DFT results

r2SCAN+U predicts that MnTaO3F (space group P-1) has a mean Mn spin moment together with the spin it induces in its surroundings of 5 μ_B.
r2SCAN meta-GGA predicts that trigonal ScTiIrO6 (space group No. 163) has a mean Ir spin moment together with the spin it induces in its surroundings of 2 μ_B.
r2SCAN meta-GGA gives orthorhombic BaSrMnS3 (space group No. 62) a mean Mn spin moment together with the spin it induces in its surroundings of 4.92 μ_B.
r2SCAN meta-GGA predicts that rhombohedral Cs2Cd3ScF12 (space group No. 166) has a mean Cd spin moment together with the spin it induces in its surroundings of 0.10 μ_B.
r2SCAN+rVV10 gives monoclinic C7H6MnN4O2 (space group No. 14) a mean Mn spin moment together with the spin it induces in its surroundings of 5 μ_B.
r2SCAN meta-GGA predicts that orthorhombic WMnCo (space group No. 74) (remark: With all its spins parallel, the crystal lies 130 meV per spin above this order in r2SCAN, which is far less than in the model. So its spins don't follow the model, and none of these values can be relied on) has a mean Mn spin moment together with the spin it induces in its surroundings of 2.81 μ_B.
r2SCAN meta-GGA gives hexagonal Gd3ZnAlS7 (space group No. 173) a mean Gd spin moment together with the spin it induces in its surroundings of 7 μ_B.
r2SCAN meta-GGA predicts that orthorhombic Na3Fe2S4 (space group No. 62) has a mean Fe spin moment together with the spin it induces in its surroundings of 4.18 μ_B.